tetragonal Lu5Fe15C4 (No. 123)
functional: PBE
lattice constant a: 3.934 Å
lattice constant c: 19.00 Å

tetragonal Hf2Ni2Sn (No. 127), ε_[001] = +1%, uniaxial
functional: PBE
lattice constant a: 7.057 Å
lattice constant c: 3.422 Å
density: 11.56 g/cm³
mean distance to the nearest neighbour: 2.639 Å
shortest distance from Ni to its first shell of neighbours: 2.513 Å
longest distance from Ni to its first shell of neighbours: 2.786 Å